crystal	space group	method	remark	highest phonon wavenumber at q = 0 (without LO–TO splitting) [cm⁻¹]
CoTi4Zr	#123	PBEsol	without LO-TO splitting	304
Ba2SeH2	#164	PBEsol	without LO-TO splitting	737
AuRh4Ti3	#166	PET-OMAD-S (machine-learned potential)	without LO-TO splitting	297
SnRa2	#225	PBEsol	without LO-TO splitting	87